Formula; Space group; Theory; Result
CaSiSr; Pnma; PBE; formation enthalpy -0.4 eV atom⁻¹
PbCl2; P42/mnm; PBE; directionally averaged hole effective mass (harmonic mean) 1.349 mₑ